Calculations on the Ag<sub>3</sub>BrI<sub>2</sub>(0 1 0) surface (Imm2) (film 13.5 angstroms in thickness) with HSEsol yield an ionization potential of 6.7 eV.
Calculations on the AlNbO<sub>4</sub>(0 0 1) surface (P2/c) (film 9.7 angstroms in thickness) with DFT-r2SCAN yield an ionization potential of 7.1 eV.
With DFT-PBEsol, we obtain for the Cl<sub>4</sub>Cs<sub>2</sub>O<sub>2</sub>Ru(1 0 0) surface (I4/mmm) (film 3.6 angstroms in thickness) an ionization potential of 6.2 eV.
Calculations on the BaSnZn(11-20) surface (P6<sub>3</sub>/mmc) (film 9.3 angstroms in thickness) with DFT-HSE06 (remark: doubtful: this k-mesh is coarse for a metal) yield an ionization potential of 3.3 eV.